- Cu₃TaSe₄ (110) [P-43m]/InSb (110) [F-43m] heterostructure: r2SCAN+rVV10 with HSE06 band edges valence-band edge of Cu₃TaSe₄ above that of InSb -0.88 eV, conduction-band edge of Cu₃TaSe₄ above that of InSb 1.43 eV
- V₃Pt deposited on 3C-SiC (001): r2SCAN with HSE06 band edges (remark: this method failed its lab check) ΦBn 0.43 eV, ΦBp 1.79 eV
- Cu₂CdGeSe₄ (001) [I-42m]/Li₃TaO₄ (001) [C2/c] heterostructure: r2SCAN+rVV10 with HSE06 band edges valence-band edge of Cu₂CdGeSe₄ above that of Li₃TaO₄ 2.50 eV, conduction-band edge of Cu₂CdGeSe₄ above that of Li₃TaO₄ -2.83 eV
- Zn (0001)/LiNbO₃ (11−20) (lithium niobate structure) interface: r2SCAN+rVV10 interlayer distance at the interface 2.40 Å
- Sb in place of Ge or Si at the interface of CoSi2(001) on Si0.5Ge0.5(001), 1.62×10¹⁴ per cm²: r2SCAN (remark: a nearly equal site gives another shift; the contact is strongly strained; an idealized interface; this method failed its lab check) bulk-to-interface segregation energy ΔE_seg (Si₀.₅Ge₀.₅ bulk reference) -0.56 eV, bulk-to-interface segregation energy ΔE_seg (CoSi₂ bulk reference) -0.73 eV, ΔE for solute transfer (bulk Si₀.₅Ge₀.₅ → bulk CoSi₂) 0.17 eV
- MoSi₂ deposited on 3C-SiC (110): r2SCAN with HSE06 band edges (remark: this method failed its lab check) ΦBn 0.62 eV, ΦBp 1.60 eV; vs experimental value: MoSi2 on SiC (6H): Schottky barrier for electrons = 1 eV ((0001) face, n-type, Si-face, as-deposited sputtered contact)
- Pnma Ni3B(001) on I4/mmm Ba2ZrS4(001): r2SCAN+rVV10 shortest film–substrate distance 2.13 Å, interface dipole (ID) 2.26 eV
- Ti₂Pd₃ deposited on 3C-SiC (001): r2SCAN γ_int 1.22 J/m2
- film of NbAs (001) [I4₁md] on UO₃ (110) [Pm-3m]: r2SCAN+rVV10 with HSE06 band edges (remark: this method failed a lab check: a barrier's change between two metals on one substrate) ΦBn 0.39 eV, ΦBp 1.95 eV
- film of NbSi₂ (0001) [P6₂22] on GeO₂ (10-10) [P3₁21]: r2SCAN+rVV10 with HSE06 band edges (remark: this method failed a lab check: a barrier's change between two metals on one substrate) ΦBn 1.33 eV, ΦBp 4.10 eV
- Al_(Ge,Si) at the NiSi₀.₅Ge₀.₅(010)/Si₀.₅Ge₀.₅(001) interface, 2D concentration of 0.81×10¹⁴ atoms per cm²: r2SCAN (remark: an idealized interface; this method failed its lab check) bulk-to-interface segregation energy ΔE_seg (Si₀.₅Ge₀.₅ bulk reference) -1.28 eV, bulk-to-interface segregation energy ΔE_seg (NiSi₀.₅Ge₀.₅ bulk reference) 0.00 eV
- a-P₀.₉Hf₀.₁O₂.₄₅ gate dielectric on 4H-SiC: r2SCAN with hybrid band edges (remark: a learned potential made the glass; this method failed a lab check: barrier for electrons) electron tunneling barrier 4.723 eV
- La₂O₃ (110) [Ia-3]/BaSnO₃ (110) [Pm-3m] heterostructure: r2SCAN+rVV10 with HSE06 band edges valence-band edge of La₂O₃ above that of BaSnO₃ 1.28 eV, conduction-band edge of La₂O₃ above that of BaSnO₃ 3.61 eV
- C in place of Si at the interface of Sc3Si5(11-20) on Si(001), 1.12×10¹⁴ per cm²: HSE06 (remark: another sort of site lies lower; an idealized interface; the same calculation in r2SCAN failed its lab check) impurity energy at the interface relative to the Si interior -0.61 eV, bulk-to-interface segregation energy ΔE_seg (Sc₃Si₅ bulk reference) -1.11 eV, transfer energy from bulk Si to bulk Sc₃Si₅ 0.51 eV, change in n-type Schottky barrier height (doped − undoped) 0.10 eV
- Pt3Sn(111) on HfO2(101) (tetragonal zirconia structure): r2SCAN+rVV10 with HSE06 band edges ΦBn 2.84 eV
- NbBO₄ (100) [I4₁/amd]/Ge (110) [Fd-3m] stack: r2SCAN+rVV10 work of separation (WoS) 1.30 J/m2, shortest film–substrate distance 1.88 Å, interface dipole (ID) 0.33 eV